Calculated properties

Formula	Method	Remark	Adsorption energy from the free atom (negative if bound) [eV]
a single Mo adatom on Cu(111) with Bi in a quarter of its top layer	GGA-PBEsol	the same calculation in r2SCAN+rVV10 missed its lab check on metal adatoms; the adatom is metastable, as it's lower once it enters or rearranges the surface; functionals disagree on its spin; the added element's arrangement is assumed	-3.292